Nb₄W₃Mo₄ (#12) | r2SCAN | L* value: 81 | a* value: 2 | color parameter b*: -1 | chroma C*: 3
Ca₂RhPd₃Ga₄ (#115) | r2SCAN | L* value: 86 | a* value: -3 | color parameter b*: 8 | chroma C*: 8
LaCuAsF (P4/nmm) | r2SCAN | L* value: 71 | a* value: 0.00 | color parameter b*: -6 | chroma C*: 6
Pt₅InAs (#123) | r2SCAN | L* value: 84 | a* value: -2 | color parameter b*: 3 | chroma C*: 4
CaCuSb₂ (#129) | r2SCAN | L* value: 73 | a* value: 10 | color parameter b*: 26 | chroma C*: 28
PaVCo₂H₆ (#166) | r2SCAN | L* value: 73 | a* value: -1 | color parameter b*: 1 | chroma C*: 2
ordered Mg₀.₂₅Zn₀.₇₅ (#166) | r2SCAN | L* value: 89 | a* value: 1 | color parameter b*: -3 | chroma C*: 3
Mo₃Fe (#65) | r2SCAN | L* value: 82 | a* value: 2 | color parameter b*: 3 | chroma C*: 3
Ti₂AgC (#166) | r2SCAN | L* value: 69 | a* value: -1 | color parameter b*: 0.00 | chroma C*: 2
Ba₂AgZn₃In₄ (#115) | r2SCAN | L* value: 79 | a* value: 2 | color parameter b*: 0.00 | chroma C*: 2
NbWIr₆ (#187) | r2SCAN | L* value: 81 | a* value: 0.00 | color parameter b*: -3 | chroma C*: 3
BaRh₂Sn (#59) | r2SCAN | L* value: 75 | a* value: 4 | color parameter b*: -4 | chroma C*: 5
AgPtAuO₄ (#74) | r2SCAN | L* value: 58 | a* value: 1 | color parameter b*: -9 | chroma C*: 9
VS₂ (#166) | r2SCAN+rVV10 | L* value: 72 | a* value: -5 | color parameter b*: 15 | chroma C*: 16
MoAl₅ (#182) | r2SCAN | L* value: 80 | a* value: -1 | color parameter b*: 1 | chroma C*: 1
TiS (#62) | r2SCAN | L* value: 75 | a* value: -1 | color parameter b*: 3 | chroma C*: 3
YIrZn (#62) | r2SCAN | L* value: 80 | a* value: 0.00 | color parameter b*: 0.00 | chroma C*: 1
Pd₅AlSn (#123) | r2SCAN | L* value: 85 | a* value: -1 | color parameter b*: 5 | chroma C*: 5
WCr₄Ga (#216) | r2SCAN | L* value: 82 | a* value: -1 | color parameter b*: -1 | chroma C*: 2
ScHf₂Ru₃ (#123) | r2SCAN | L* value: 75 | a* value: 3 | color parameter b*: 6 | chroma C*: 6
BaMgAu₄Sn₂ (#166) | r2SCAN | L* value: 82 | a* value: 4 | color parameter b*: 0.00 | chroma C*: 4
La8Ir3PdTe4 (R-3m) | r2SCAN+rVV10 | L* value: 66 | a* value: 0.00 | color parameter b*: -9 | chroma C*: 9
Pd₅Pt₆In (#71) | r2SCAN | L* value: 87 | a* value: 1 | color parameter b*: 4 | chroma C*: 4
SrPt₃Ga₄ (#123) | r2SCAN | L* value: 84 | a* value: 1 | color parameter b*: 11 | chroma C*: 11
ScNb₃C₄ (#65) | r2SCAN | L* value: 68 | a* value: -3 | color parameter b*: -6 | chroma C*: 7
La6CO2N3 (C2/m) | r2SCAN | L* value: 50 | a* value: -5 | color parameter b*: -1 | chroma C*: 5
LaYPd₂Ga₂ (#164) | r2SCAN | L* value: 74 | a* value: 4 | color parameter b*: 11 | chroma C*: 11
Ti₂Co₃Ni₃ (#47) | r2SCAN | L* value: 86 | a* value: -1 | color parameter b*: 4 | chroma C*: 4
NbW₂Mo₃ (#74) | r2SCAN | L* value: 81 | a* value: 1 | color parameter b*: 0.00 | chroma C*: 1
Sr₂Cu₂AsP (#187) | r2SCAN | L* value: 74 | a* value: -3 | color parameter b*: 1 | chroma C*: 3
TiNiB₄ (#191) | r2SCAN | L* value: 74 | a* value: 1 | color parameter b*: 3 | chroma C*: 4
Sc₄AuC₂Bi (#187) | r2SCAN | L* value: 74 | a* value: -2 | color parameter b*: -2 | chroma C*: 3